Calculations on a C atom (in a molecule with no bond to the surface; bonded to H, C and N; one of 2 alike) of intact adsorbed 1,3-dimethylimidazol-2-ylidene on SiO2(101) (α-cristobalite, OSiMe3: 2.4 nm⁻², OH: 2.4 nm⁻²) (adsorbed at an areal density of 0.61/nm²) with HSE06 ΔSCF on r2SCAN+rVV10 geometries (remark: its lab check passed, but had no case like this; one of several forms of this termination) yield a C 1s core ionization energy (relative to the vacuum level of the surface with no adsorbate, calibrated using one experimental peak) of 291.04 eV.